| crystal | space group | case | method | result |
|---|---|---|---|---|
| Fe1 Zr1 | Pm3̄m | neutral Fe monovacancy, 32-atom supercell | r²SCAN | density of states N(E) averaged over approximately EF ± 0.4 eV 0.895 states/eV per atom; spin polarisation in the vicinity of the Fermi level -32.86 %; maximum site-projected spin moment 1.765 μ_B |
| Nb1 O12 Sc6 | R3̄ | neutral H interstitial, 38-atom host supercell, chemical potentials taken from the elemental phases | PBEsol | defect formation energy -2.20 eV |
| MgCuP | P4/nmm | (001) surface, 18.3 Å film | HSE06 | computed band gap Eg 0.84 eV |
| Au1 O3 Ra2 | Immm | - | MGGAC | density of states N(E) averaged over approximately EF ± 0.2 eV 0.074 states/eV per atom |